DFT results

r²SCAN+SOC predicts that a 2D sheet of C₂CuN₂Se₂ has a computed E_g of 0.0 eV.

r²SCAN gives Pb2CeWS6 [P4/mmm] a spin polarization near E_F of 35.95 %.

MS2 gives NbWMo5 [Fmm2] a density of states N(E) averaged over approximately E_F ± 0.2 eV of 0.502 states/eV per atom.

PW91 predicts that Hf₂KLaO₆ [No. 123] (at a pressure of 6 GPa) has a volume of 14 Å3/atom.

rev-vdW-DF2 gives alpha-GeS (ε_[001] = +1%, uniaxial) a computed E_g of 1.1 eV. Experiment gives unstrained GeS (B16, Pnma) a band gap of 1.77 eV.

optB88-vdW gives ZrP [Fm-3m] (at 5 GPa) a density of states N(E) averaged over approximately E_F ± 0.2 eV of 0.451 states/eV per atom and a mean Fermi speed of 8.021 10⁵ m/s.

GGA-PBE gives Li₂MoO₆Ti [No. 25] an a-axis length of 3.742 angstrom, a b lattice parameter of 7.519 angstrom, a c lattice constant of 4.487 angstrom, a density ρ of 3.336 g/cc and a mean nearest-neighbour distance of 1.821 angstrom.

GGA-PBEsol gives BrCs₃I₂ [No. 123] (ε_biax = +0.5% in the (001) plane) a lattice strain Δd/d_0 of the (001) planes of -0.256 %.

SevenNet-l3i5 (machine-learned potential) gives rhombohedral AlLaO₃ [No. 167] (at a pressure of 9 GPa) an enthalpy with the Pm3̄m phase taken as zero of -3.44 meV per atom.

PET-OMat-S (machine-learned potential) predicts that Ge₁₃Sn₃ [No. 156] (remark: without LO-TO splitting) has a top zone-centre optical mode of 263 cm-1.

GGA-PBE gives C₃Si₂Sn [No. 156] a lowest optical phonon frequency at Γ (imaginary shown as negative) of 132.6 cm-1 and a mean electronic dielectric constant ε_∞ of 7.908.

SCAN gives a 2D sheet of AlB₃N₂P₂ an ionization energy of 5.5 eV.

MACE-MPA-0 (machine-learned potential) gives As₂Ni [No. 225] (ε_[110] = +1%, uniaxial) (remark: without LO-TO splitting) a top zone-centre optical mode of 138 cm-1.

WC gives H₃Ru [No. 167] (at a pressure of 12 GPa) a density of states N(E) averaged over approximately E_F ± 0.2 eV of 0.216 states/eV per atom and a highest spin moment of any atom of 0.000 μ_B.

PBE+D3(BJ) predicts that P₂Pd₃S₈ [No. 164] (ε_[11̄00] = +1.5%, uniaxial) has a lowest optical phonon frequency at Γ (imaginary shown as negative) of 78.69 cm-1, a mean electronic dielectric constant ε_∞ of 7.185 and a n_avg (long-wavelength limit, mean over directions) of 2.680.

r²SCAN predicts that NbV2MoSe6 [R3] (remark: doubtful) has a density of states N(E) averaged over approximately E_F ± 0.2 eV of 0.382 states/eV per atom, a spin polarization near E_F of 8.01 % and a highest spin moment of any atom of 2.035 μ_B.